Calculated properties

[r²SCAN] B2 CoGa (Pm-3m), -3% biaxial strain in the (001) plane: density of states within about 0.2 eV of the Fermi energy = 0.504 states/eV per atom, ⟨vF⟩ = 3.393 10⁵ m/s, strain energy = 10.82 meV per atom, mean in-plane stress (negative in compression) = -4.486 GPa
[PW91] PbSnNb2O6 (P4/mmm), (100) biaxial strain, ε = +2.4%: density of states within about 0.2 eV of the Fermi energy = 0.436 states/eV per atom
[PBE] hcp Cu, +1.6% (0001) biaxial strain, out-of-plane dimension fixed: density of states within about 0.2 eV of the Fermi energy = 0.340 states/eV per atom, ⟨vF⟩ = 9.744 10⁵ m/s, strain energy = 6.079 meV per atom, mean in-plane stress (negative in compression) = 4.874 GPa
[PBEsol] Cu2NiSn (F-43m): a-axis lattice constant = 5.970 angstrom, ρ = 9.507 g/cm3, mean nearest-neighbour distance = 2.585 angstrom
[PBE] Li2BiNbO6 (R-3), in the unit cell of Li2TaNbO6 (remark: doubtful): directional harmonic mean hole mass ⟨1/mh*⟩⁻¹ = 1.992 m_0
[LDA] MoSeTe (P-6m2), (0001) biaxial strain, ε = -3%: mean atomic volume = 20.7 Å³ per atom
[PBEsol] A-La2O3: formation enthalpy = -3.52 eV per atom; vs experiment: formation enthalpy = -3.719 eV/atom (A-type)
[GW (G0W0@PBEsol)] Li2TaNbO6 (P4/m): calculated minimum direct energy gap = 3.548 eV